gaseous MnCp(CO)2(CNMe), name: dicarbonyl(cyclopentadienyl)(methyl isocyanide)manganese by PBE0-D3(BJ)//ωB97X-D3(BJ) (remark: not checked against measurements; the double hybrid and the other functionals disagree) -> vertical ionization potential 6.84 eV, IP_ad 6.63 eV
gaseous MnCp(CO)2(NH3), name: amminedicarbonyl(cyclopentadienyl)manganese by binary-encounter-Bethe (BEB) theory on G0W0 levels//ωB97X-D3(BJ) (remark: not checked against measurements) -> Maxwellian EII rate coefficient at kT_e = 2 eV 1.5e-15 m³/s, Maxwellian EII rate coefficient at kT_e = 3 eV 8.1e-15 m³/s, Maxwellian EII rate coefficient at kT_e = 5 eV 4.1e-14 m³/s, Maxwellian EII rate coefficient at kT_e = 10 eV 1.9e-13 m³/s
Al on Si's site near the interface of nitrided SiO2 on the polar faces of 4H-SiC, 0.5 Å into the 4H-SiC from interface 1, the Si face, (0001), of 4H-SiC against nitrided SiO2 by HISS (remark: one site in one model; the same calculation in HSE06 missed its lab check) -> position of the 0/-1 charge transition level relative to the valence-band maximum of 4H-SiC 0.37 eV
amorphous indium gallium zinc oxide with an atomic ratio of In:Ga:Zn = 1:1:2, Ga atom (bonded to 4 O; 3.98 Å from the defect) at interstitial H (charge +1; as a hydroxyl; nearest metals Zn at 2.4 Å, Zn at 2.6 Å, Zn at 2.8 Å, Ga at 2.9 Å and In at 3.0 Å) by LAK on r²SCAN geometries (remark: such values missed their lab check; a learned potential made the glass; includes a lasting rearrangement of the glass) -> ⁷¹Ga C_Q 11.6 MHz
clean Cu$_{2}$O(111) surface, C atom (in C6H16NSi; bonded to 3 H and C; one of 4 alike) of reacted SiH3(NiPr2) (split into C6H16NSi (on Cu and O) and H (on Cu)), coverage 0.81 per nm² by r²SCAN+rVV10 (remark: another termination may be more stable; the surface is metastable, as it has a lower form; includes a rearrangement of the slab; other products may be lower) -> carbon–hydrogen bond length 1.09 Å, C-C bond distance 1.52 Å, vertical distance above the highest heavy atom of the adsorbate-free surface 2.0 Å
Si$_{3}$H$_{8}$(ads) on TiSi$_{2}$(111) (C54 phase, Si-terminated, precovered with CH$_{3}$CH(CH$_{3}$)O at 4.4 × 10¹⁴ cm⁻²), 1.36 nm² cell by RPBE//rev-vdW-DF2 (remark: the same calculation in rev-vdW-DF2 missed its lab check on clean surfaces; the surface itself rearranges; the layer rearranges into a lower form than its reference; an adsorbed state may be short-lived; it may split as it lands; the search may have missed a lower arrangement of the layer; it binds differently on the clean surface) -> weakening of adsorption relative to the clean surface (positive if weaker) -0.24 eV
amorphous Ga-Zn-O with Ga:Zn = 5:1, O atom (bonded to 2 Ga; 3.63 Å from the defect) at an O vacancy (charge 0; the missing O was bonded to 3 Ga; nearest metals Ga at 1.5 Å, Ga at 1.6 Å, Ga at 2.1 Å, Ga at 3.6 Å and Ga at 3.7 Å) by HSE06 on r²SCAN geometries (remark: such values missed their lab check; a learned potential made the glass) -> C_Q(¹⁷O) 4.85 MHz
single Mo atom adsorbed on a pseudomorphic Co bilayer on Rh(111) by DFT (PBEsol) (remark: it's partly embedded in the top layer; functionals disagree on its spin; the added element's arrangement is assumed) -> exchange-reaction energy with a surface atom 0.101 eV
adsorbed CH$_{3}$O on Me-amd-precovered (3.1 nm⁻²) Ru(0001), 1.59 nm² cell, Me-amd: N,N'-dimethylacetamidinate by RPBE//rev-vdW-DF2 (remark: the same calculation in rev-vdW-DF2 missed its lab check on clean surfaces; the clean surface's cell may differ in width) -> weakening of adsorption relative to the clean surface (positive if weaker) 1.40 eV
bare Pt(111) slab, Cl atom (bonded to 3 Pt of the surface) of the adsorbed product of the step TaCl5 → TaCl4* + Cl*, coverage 0.94 per nm² by RPBE ΔSCF on r²SCAN+rVV10 geometries (remark: not checked against measurements; the program warned about the relaxation's electronic state; the product may have lower forms) -> ΔE$_{B}$(Cl 2p3/2) + Φ(adsorbate-free surface), relative to the average over 5 Cl bonded to Ta in gaseous TaCl$_{5}$ -1.84 eV
HCOOH* → CHOH* + O* on Ir(111) already carrying 2.9 × 10¹⁴ PF$_{3}$/cm², 1.03 nm² cell by RPBE//rev-vdW-DF2 (remark: any barrier to entering the layer is left out) -> E$_{a}$,app (from the gas-phase reactant) 1.29 eV
amorphous indium gallium zinc oxide with an atomic ratio of In:Ga:Zn = 2:1:2, O atom (of a hydroxyl; neighbours Zn at 1.93 Å (which has 4 O), Zn at 1.96 Å (4 O); H at 0.985 Å; 0.99 Å from the defect) at interstitial H (charge -1; as a hydroxyl; nearest metals Zn at 2.4 Å, In at 2.5 Å, Zn at 2.6 Å, Zn at 3.0 Å and In at 3.0 Å) by r2SCAN meta-GGA (remark: not checked against measurements; a learned potential made the glass; it may ionize in a larger cell; metals trap two of the electrons, and in HSE06 such forms are almost never as stable as charge +1; includes a lasting rearrangement of the glass; without the cell's charged background, about 0.2 eV higher per unit of positive charge; with the core hole its sign may differ) -> O 1s BE shift (initial state only) vs. mean O BE of the defect-free film 0.32 eV, O 1s BE shift (initial state only, same atom, defective minus pristine) 0.58 eV